Calculated properties

Q: What does HSE give for Sc2GaAlO6 (P-6m2)?
A: The calculated band gap is 5.01 eV.